Simulation summary

Within PBE0-D3(BJ), the gas-phase reaction SeHEt → SeH + Et is found to have a R(Se-C_LG) in the reactant, LG = leaving group of 1.957 angstrom, a total WMBO to the leaving ligand of 1.00, a relaxed force constant of the dissociating bond of 242 N/m, a total Bader charge of the departing ligand in the reactant complex of -0.03 e and a vertical bond dissociation energy, electronic energy only of 310 kJ/mol.
Within PBE0-D3(BJ), the gas-phase reaction Se(nPr)Cl → SeCl + nPr is found to have a R(Se-C_LG) in the reactant, LG = leaving group of 1.946 angstrom, a total WMBO to the leaving ligand of 0.99, a relaxed force constant of the dissociating bond of 236 N/m, a total Bader charge of the departing ligand in the reactant complex of 0.00 e and a vertical bond dissociation energy, electronic energy only of 305 kJ/mol.